Computed values

rhombohedral ZnCr2TeSe3 [R-3m]
functional: PBEsol
magnetic moment per atom: 0.85 Bohr magnetons per atom